{"compound": "Cu2ZnSnS3Se", "space_group": "#9", "system": "(001) biaxial strain, ε = +1%", "method": "DFT-PBEsol", "electronic density of states near the Fermi level (within about 0.4 eV) [states/eV per atom]": 0.310, "energy relative to the unstrained structure [meV atom⁻¹]": 1.194, "mean in-plane stress (negative in compression) [GPa]": 1.037}
{"compound": "TiMo3Ge8", "space_group": "#6", "method": "DFT-r2SCAN", "formation energy from the elements [eV atom⁻¹]": -0.2}
{"compound": "MgRuCo2C", "space_group": "#123", "system": "(001) biaxial strain, ε = -3%", "method": "DFT-r2SCAN", "net magnetization [μB per atom]": 0.4}
{"compound": "Mn3CdO4", "space_group": "R-3m", "method": "HISS", "theoretical band-gap energy [eV]": 3.4}